First-principles data

DFT-HSE06 predicts that CoMgC4N4Se4 (#82) has a theoretical E_gap of 3.50 eV.
DFT-r2SCAN predicts that KBaSrO6At (F-43m) (remark: without LO-TO splitting) has a highest Γ-point phonon frequency of 714 1/cm.
DFT-PBEsol gives GeS2 (I-42d) (+3% uniaxial strain along [001], other dimensions held) an energy relative to the unstrained structure of 2.612 meV per atom and an axial stress under uniaxial loading (tensile positive) of 1.179 GPa.
DFT (LDA) predicts that Co3MnHf2 (#166) (remark: without LO-TO splitting) has a highest Γ-point phonon frequency of 332 1/cm.
DFT-HSE06 gives silicon monotelluride (SiTe) (#36) (starting from the P21 structure) a theoretical E_gap of 1.02 eV. When SiTe (amorphous) is measured, the optical gap is 1.24 eV (mobility edge to mobility edge transition, pump-probe reflectivity).
rev-vdW-DF2 predicts that C22H12N2O2S (#2) (at p = 1 GPa) (remark: doubtful) has a conduction-band effective mass of 4.67 m_0.
DFT-HSE06 predicts that Zn3MgS2Se2 (#25) (at the lattice parameters of CdZn3S2Se2) has a theoretical Eg^dir of 2.743 eV, a shear modulus (VRH average) of 27.49 GPa, an aggregate Young's modulus Y (VRH) of 71.10 GPa, a ν (Hill average) of 0.293, a vL (polycrystal) of 4.831 km s⁻¹ and a transverse wave speed cT in a polycrystalline solid of 2.615 km s⁻¹.
DFT-r2SCAN gives WZnN2 (#186) an a-axis lattice constant of 2.923 angstrom, a c-axis length of 11.48 angstrom, a ρ of 10.84 g/cm^3, an average nearest-neighbor distance of 1.994 angstrom, a minimum first-shell coordination distance d_min of W of 2.082 angstrom and a longest W bond length in the first coordination shell of 2.157 angstrom.